BaSbF$_7$ (space group #2), ion: F, by: vacancy, directions: 1; r²SCAN (on a learned potential's structures, which DFT didn't relax again where its forces were small, with any size correction from that potential's own relaxations); migration energy for vacancy-mediated F diffusion along the most favorable pathway: 0.24 eV